DFT results

Pd3Al2 (space group I4/mmm, no. 139) by HSE06 → density of states within about 0.2 eV of the Fermi energy 0.264 states/eV per atom